Computed values

| Formula | System | Functional | Remark | Quadrupole coupling constant CQ(²⁷Al) [MHz] | Spin density integrated over the atom's Voronoi cell [electrons] |
|---|---|---|---|---|---|
| alpha-Al2O3 | Ge_Al, charge -2, spin 1/2, about C3 symmetry, nucleus: Al with 6 O at 1.86 to 1.97 Å, 3.21 Å from the atom with the most spin | DD-PBE0 on HSE06 geometries | this charge is never the stable one | 2.66 | 0.000 |
| AlN | Si_N, charge +2, spin 3/2, about C3v symmetry, nucleus: Al with 3 N at 1.84 Å and 1 Si at 2.39 Å, 2.39 Å from the atom with the most spin, mean of 3 alike | PBEsol on HSE06 geometries | - | 15.0 | 0.156 |